| compound | symmetry | system | method | DOS near E$_F$ (about ±0.2 eV) [states/eV per atom] |
|---|---|---|---|---|
| (1 0 0)-oriented SrAg$_2$Al$_2$ surface | No. 139 | 6.5 Å thick film | DFT-HSE06 | 0.360 |